Calculated properties

rhombohedral perovskite lanthanum aluminate(11-20) surface, 5.4 Å thick film | DFT-PBEsol | E_vac − E_CBM 2.19 eV
GeSi2 (P3m1), Ge-site Ga (Ga_Ge) (site 3 of 4), x_Ga = 25% | DFT-PBEsol | a-axis lattice constant 3.875 Å | unit cell dimension c 19.42 Å | mean distance between the dopant and its 4 nearest neighbours 2.477 Å | volume change per atom 0.234 %